{"formula": "Ta2Zn2NaF15", "sg": "R-3c, rhombohedral", "xc": "DFT-HSE06", "calculated band gap [eV]": 6.34}
{"formula": "AgRhMg2Sb2", "sg": "P-42m, tetragonal", "xc": "DFT-HSE06", "calculated band gap [eV]": 0.00}
{"formula": "rhombohedral lanthanum aluminate", "xc": "DD-RSH-CAM with spin-orbit coupling", "calculated band gap [eV]": 6.34, "experiment": "band gap 5.6 eV (perovskite)"}
{"formula": "SbAsO4", "sg": "P21/m", "xc": "DFT-HSE06", "calculated band gap [eV]": 4.72}
{"formula": "FeMn2Ge3", "sg": "Cmmm, orthorhombic", "xc": "DFT-r2SCAN", "calculated band gap [eV]": 0.00}
{"formula": "Zr3C2Sb2", "sg": "R-3m", "xc": "DFT-r2SCAN", "calculated band gap [eV]": 0.00}
{"formula": "hafnium dichloride", "sg": "P63/mmc, hexagonal", "case": "start: r²SCAN", "xc": "GW (G₀W₀@r2SCAN)", "calculated band gap [eV]": 1.51}
{"formula": "Sn2ZrSe4", "sg": "Pbam, orthorhombic", "xc": "DFT-HSE06", "calculated band gap [eV]": 1.01}
{"formula": "Na4BeGaGe4O13H", "sg": "P1, triclinic", "xc": "DFT-r2SCAN", "calculated band gap [eV]": 3.68}
{"formula": "Al2Ge5O13", "sg": "P-1, triclinic", "xc": "DD-RSH-CAM with spin-orbit coupling", "calculated band gap [eV]": 6.11}
{"formula": "Hf3Lu2N6", "sg": "C2/m, monoclinic", "xc": "DFT-r2SCAN", "calculated band gap [eV]": 0.78}
{"formula": "NbGeAs", "sg": "P4/nmm, tetragonal", "xc": "revTPSS", "calculated band gap [eV]": 0.00}
{"formula": "columbite nickel niobate", "xc": "r2SCAN+U", "calculated band gap [eV]": 3.16, "experiment": "band gap 2.2 eV (columbite-type orthorhombic)"}
{"formula": "Sr16ThHf15O48", "sg": "P-1", "xc": "r2SCAN0", "calculated band gap [eV]": 6.85}
{"formula": "ordered In0.125Ga0.875As", "sg": "F-43m, cubic", "xc": "DFT-HSE06", "calculated band gap [eV]": 1.14}
{"formula": "bismuth phosphate", "sg": "I41/amd, tetragonal", "xc": "DD-RSH-CAM with spin-orbit coupling", "calculated band gap [eV]": 6.17, "experiment": "BiPO4 (phase not stated): band gap 4.2 eV (approximate value)"}